Formula; Symmetry; Case; Method; Remark; Result
zinc-blende AlAs; F-43m, no. 216; -1.5% uniaxial strain along [111]; GGA-PBEsol; -; "hole eff. mass (directional harmonic avg.) 0.236 mₑ; ΔE vs. the undeformed cell 2.052 meV atom⁻¹; longitudinal stress in uniaxial tension (+) or compression (−) -1.872 GPa"
HfVS4; -; sheet, -1.6% uniaxial strain in its plane, at right angles to a shortest lattice vector; GGA-PBEsol; -; vacuum work function 5.7 eV
LaLuNi2O6 (lanthanum lutetium nickel oxide); Imm2, no. 44; spins ferromagnetic; SCAN; -; "DOS within ~0.2 eV of EF 0.094 states/eV per atom; degree of spin polarisation around EF 100 %; max. atomic spin moment ms 1.027 μB"
Ge1 Si1 Sn1; Cm, no. 8; -0.8% biaxial strain in the (001) plane; GGA-PBE; -; average volume per atom 26 Å³ per atom
Pt-Cu-Al compound Pt4CuAl3; P3m1, no. 156; -; MACE-MPA-0 (machine-learned potential); -; C44 61.50 GPa
WTaO4; I-4m2; at 12 GPa, started as I-4m2; GGA-PBEsol; -; DOS within ~0.2 eV of EF 0.206 states/eV per atom
ordered AlSb0.25As0.75; P-43m, no. 215; -; PET-OMat-S+D3(BJ) (machine-learned potential); without LO-TO splitting; top zone-centre optical mode 386 cm^-1
β-SbO2; C2/c; -0.8% uniaxial strain along [001]; GGA-PBEsol; -; electron effective mass 0.77 mₑ